{"formula": "α-Al2O3", "sg": "R-3c", "case": "Ru on Al's site, charge -1, no free-carrier scattering, 1e20 defects/cm³", "xc": "HSE06 (partly with r²SCAN force constants) + T-matrix and Boltzmann transport", "remark": "the same calculation in r2SCAN missed its lab check on dopants that give free carriers; the defect's scattering is probably a little low", "lattice thermal conductivity at 300 K (perpendicular to c) [W/(m K)]": 28.4, "lattice thermal conductivity at 300 K (along c) [W/(m K)]": 29.0}
{"formula": "2H-AlN", "case": "Ce_Al, defect charge +1, conc. 1E20 cm-3, w/o free-carrier scattering, directional avg.", "xc": "PBEsol (partly with r²SCAN force constants) + T-matrix and Boltzmann transport", "remark": "the same calculation in r2SCAN missed its lab check on dopants that give free carriers; the defect's scattering is probably a little low", "lattice thermal conductivity at 300 K (with only the defect's force-constant change) [W/(m K)]": 123}
{"formula": "bixbyite In2O3", "sg": "Ia-3", "case": "As_In, In site with S6 symmetry, charge state +2, free-carrier scattering neglected", "xc": "PBEsol (partly with r²SCAN force constants) + T-matrix and Boltzmann transport", "remark": "the same calculation in r2SCAN missed its lab check on dopants that give free carriers; the defect's scattering is probably a little low", "lattice thermal conductivity at 300 K (1e17 defects/cm³) [W/(m K)]": 12.8, "lattice thermal conductivity at 300 K (1e18 defects/cm³) [W/(m K)]": 12.8, "lattice thermal conductivity at 300 K (1e19 defects/cm³) [W/(m K)]": 12.7, "lattice thermal conductivity at 300 K (1e20 defects/cm³) [W/(m K)]": 11.8, "lattice thermal conductivity at 300 K (1e21 defects/cm³) [W/(m K)]": 8.51}
{"formula": "4H-SiC", "sg": "P6_3mc", "case": "Zr_C, 4H phase, Zr displaced from the quasi-cubic C site on relaxation, +2 charge state, without phonon-electron scattering, isotropic average", "xc": "r²SCAN + T-matrix and Boltzmann transport", "remark": "this method missed its lab check on dopants that give free carriers; the defect's scattering is probably a little low; rough, as it's largely extrapolated to long waves", "lattice thermal conductivity at 300 K (1e21 defects/cm³) [W/(m K)]": 39.1}
{"formula": "c-Si", "case": "S_Si, net charge +1, 1 unpaired e⁻, 1E20 defects/cc, free-carrier scattering omitted", "xc": "PBEsol (partly with r²SCAN force constants) + T-matrix and Boltzmann transport", "remark": "the same calculation in r2SCAN missed its lab check on dopants that give free carriers; leaves out scattering by the defect's spin or reorientation; from a small supercell, whose images affect the defect strongly", "lattice thermal conductivity at 300 K (with only the defect's mass change) [W/(m K)]": 130, "lattice thermal conductivity at 300 K (with only the defect's force-constant change) [W/(m K)]": 72.0}
{"formula": "tetragonal rutile SnO2", "case": "Y_Sn, defect charge -1, conc. 1E20 cm-3, w/o free-carrier scattering, directional avg.", "xc": "r²SCAN + T-matrix and Boltzmann transport", "remark": "this method missed its lab check on dopants that give free carriers", "lattice thermal conductivity at 300 K (with only the defect's mass change) [W/(m K)]": 45.7}
{"formula": "Ge-I", "case": "Pt_Ge, defect conc. 1E20/cm³, charge 0", "xc": "r²SCAN + T-matrix and Boltzmann transport", "remark": "this method missed its lab check; rough, as its electronic state depends on the k-points", "lattice thermal conductivity at 300 K (free paths limited by boundaries to 20 nm) [W/(m K)]": 5.95, "lattice thermal conductivity at 300 K (free paths limited by boundaries to 100 nm) [W/(m K)]": 10.0, "lattice thermal conductivity at 300 K (free paths limited by boundaries to 1000 nm) [W/(m K)]": 13.0}
{"formula": "MgO", "sg": "Fm-3m", "case": "Sb_Mg, q = +1, without phonon-carrier scattering", "xc": "PBEsol (partly with r²SCAN force constants) + T-matrix and Boltzmann transport", "remark": "the same calculation in r2SCAN missed its lab check on dopants that give free carriers; the defect's scattering is probably a little low", "lattice thermal conductivity at 300 K (1e17 defects/cm³) [W/(m K)]": 54.2, "lattice thermal conductivity at 300 K (1e18 defects/cm³) [W/(m K)]": 53.8, "lattice thermal conductivity at 300 K (1e19 defects/cm³) [W/(m K)]": 50.6, "lattice thermal conductivity at 300 K (1e20 defects/cm³) [W/(m K)]": 36.0, "lattice thermal conductivity at 300 K (1e21 defects/cm³) [W/(m K)]": 14.7}
{"formula": "beta-Ga2O3", "sg": "C2/m", "case": "P_O, 3-coordinated O site shared by two Ga tetrahedra, net charge +1, phosphorus shifted off the lattice site, phonon–carrier scattering omitted, N_defect = 1×10^20 cm^-3, orientation-averaged", "xc": "PBEsol (partly with r²SCAN force constants) + T-matrix and Boltzmann transport", "remark": "the same calculation in r2SCAN missed its lab check on dopants that give free carriers; the defect's scattering is probably a little low", "lattice thermal conductivity at 300 K (with only the defect's force-constant change) [W/(m K)]": 13.6}
{"formula": "wurtzite GaN", "sg": "P63mc", "case": "Fe on Ga's site, charge +1, 4 unpaired electrons, no free-carrier scattering, 1e20 defects/cm³, averaged over directions", "xc": "PBEsol (partly with r²SCAN force constants) + T-matrix and Boltzmann transport", "remark": "the same calculation in r2SCAN missed its lab check on dopants that give free carriers; the defect's scattering is probably a little low; leaves out scattering by the defect's spin or reorientation; from a small supercell, whose images affect the defect strongly; sensitive to a small gap between the defect's levels", "lattice thermal conductivity at 300 K (free paths limited by boundaries to 20 nm) [W/(m K)]": 16.5, "lattice thermal conductivity at 300 K (free paths limited by boundaries to 100 nm) [W/(m K)]": 36.1, "lattice thermal conductivity at 300 K (free paths limited by boundaries to 1000 nm) [W/(m K)]": 65.8}
{"formula": "C", "sg": "Fd-3m", "case": "interstitial Mn, charge +1, no free-carrier scattering, 1e20 defects/cm³", "xc": "PBEsol (partly with r²SCAN force constants) + T-matrix and Boltzmann transport", "remark": "the same calculation in r2SCAN missed its lab check on dopants that give free carriers; from a small supercell, whose images affect the defect strongly; rough, as a distortion around the defect is nearly unstable", "lattice thermal conductivity at 300 K (with only the defect's force-constant change, as if it had no mass) [W/(m K)]": 398}
{"formula": "m-HfO2", "case": "Fe_Hf, charge -1, 5 unpaired electrons, no free-carrier scattering, 1e20 defects/cm³, axes a < b < c", "xc": "HSE06 (partly with r²SCAN force constants) + T-matrix and Boltzmann transport", "remark": "the same calculation in r2SCAN missed its lab check on dopants that give free carriers; the defect's scattering is probably a little low; leaves out scattering by the defect's spin or reorientation; the host's anharmonic force constants fit less well than usual", "lattice thermal conductivity at 300 K (along a) [W/(m K)]": 11.7, "lattice thermal conductivity at 300 K (along b) [W/(m K)]": 12.4, "lattice thermal conductivity at 300 K (perpendicular to a and b) [W/(m K)]": 10.2}
{"formula": "zincblende AlP", "case": "W_Al, defect conc. 1E20/cm3, q = +1, 2 unpaired e⁻, excl. free-carrier scattering", "xc": "PBEsol (partly with r²SCAN force constants) + T-matrix and Boltzmann transport", "remark": "the same calculation in r2SCAN missed its lab check on dopants that give free carriers; the defect's scattering is probably a little low; leaves out scattering by the defect's spin or reorientation", "lattice thermal conductivity at 300 K (free paths limited by boundaries to 20 nm) [W/(m K)]": 8.70, "lattice thermal conductivity at 300 K (free paths limited by boundaries to 100 nm) [W/(m K)]": 15.3, "lattice thermal conductivity at 300 K (free paths limited by boundaries to 1000 nm) [W/(m K)]": 21.7}
{"formula": "zincblende GaP", "case": "P vacancy, q = +1, without phonon-carrier scattering", "xc": "PBEsol (partly with r²SCAN force constants) + T-matrix and Boltzmann transport", "remark": "the same calculation in r2SCAN missed its lab check on dopants that give free carriers; the defect's scattering is probably a little low; rough, as it's largely extrapolated to long waves; a lower structure may have been missed; this charge state may not be the stable one; rough, as an atom is too loosely held to be harmonic", "lattice thermal conductivity at 300 K (1e21 defects/cm³) [W/(m K)]": 5.44}
{"formula": "zincblende InP", "case": "Ag_In, charge state -2, free-carrier scattering neglected, defect concentration 1 × 10²⁰ cm⁻³", "xc": "r²SCAN + T-matrix and Boltzmann transport", "remark": "this method missed its lab check on dopants that give free carriers; the change in the bonds probably reaches beyond the atoms calculated", "lattice thermal conductivity at 300 K (with only the defect's mass change) [W/(m K)]": 63.2}
{"formula": "ZnInGaO4", "sg": "R3m", "case": "substitutional vanadium impurity at the In site, ordered cell, q = +2, no phonon-electron scattering, n_def = 1e20 cm⁻³, isotropic average", "xc": "r²SCAN + T-matrix and Boltzmann transport", "remark": "this method missed its lab check on dopants that give free carriers; the change in the bonds probably reaches beyond the atoms calculated; the real, disordered material conducts heat much less well", "lattice thermal conductivity at 300 K (with only the defect's mass change) [W/(m K)]": 23.6}